Simulation summary

GGA-PBEsol run on cobalt [No. 194], (0001) cleavage through a layer of substitutional Sb on Co sites, 4.78 Sb atoms/nm² (1 per 4 primitive surface cells), charge-neutral supercell, cleaved between atomic layers 1.98 Å apart (remark: not checked against measurements) finished: change in the rigid work of separation per Sb atom (from the pure crystal's) = -1.54 eV, peak traction (in rigid separation) = 29.3 GPa, relative change in the peak traction (from the pure crystal's) = -19.2 %
PBEsol on rescaled r2SCAN geometries run on aluminum [No. 225], (111) cleavage through a layer of substitutional Sb on Al sites, 3.63 Sb atoms/nm² (1 per 4 primitive surface cells), charge-neutral supercell, cleaved between atomic layers 2.30 Å apart (remark: not checked against measurements) finished: change in the rigid work of separation per Sb atom (from the pure crystal's) = -0.70 eV, peak traction (in rigid separation, estimated at r2SCAN's peak opening) = 9.19 GPa, relative change in the peak traction (from the pure crystal's, estimated at r2SCAN's peak opening) = -24.3 %
GGA-PBEsol run on iron [No. 229], (110) cleavage through a layer of substitutional Sb on Fe sites, 4.55 Sb atoms/nm² (1 per 4 primitive surface cells), charge-neutral supercell, cleaved between atomic layers 1.97 Å apart (remark: not checked against measurements) finished: change in the rigid work of separation per Sb atom (from the pure crystal's) = -1.81 eV, peak traction (in rigid separation) = 32.4 GPa, relative change in the peak traction (from the pure crystal's) = -19.9 %